Calculated properties

Compound & Symmetry & Case & Theory & Result \\
\hline
BiSb3Te6 & Cm & - & PBE+D3(BJ) & lattice constant a 15.37 Å; lattice constant b 4.263 Å; lattice constant c 9.570 Å; density 7.117 g/cm³; mean distance to the nearest neighbour 2.924 Å; β of the conventional cell 94.16 ° \\
Co-Fe compound CoFe & - & (110) thin film, about 10 Å thick & GGA-PBEsol & lattice constant a 2.797 Å; lattice constant b 3.956 Å; mean distance to the nearest neighbour 2.386 Å; height between the outermost atoms 7.987 Å \\